Calculated properties

Nb_3 on TiN(111):O, with O in all sites of the next N layer, lowest-energy flat-lying configuration by r2SCAN+rVV10 (remark: an idealized termination) -> shortest Nb-Nb distance within the cluster 2.69 Å, shortest distance to a surface O atom 2.04 Å, net Bader charge on the cluster 2.99 e, net Hirshfeld spin moment on the cluster 0.0 μB, adhesion energy against the free cluster frozen in this shape (positive if bound) 8.57 eV
a 6-atom Nb cluster on θ-TaN(0001), with a full layer of NH in the places of the next N, lowest flat-lying form by GGA-PBEsol (remark: an idealized termination) -> shortest Nb-Nb distance within the cluster 2.24 Å, shortest distance to a surface H atom 2.05 Å, net Bader charge on the cluster 3.63 e, net Hirshfeld spin moment on the cluster 0.3 μB, adhesion energy against the free cluster frozen in this shape (positive if bound) 10.50 eV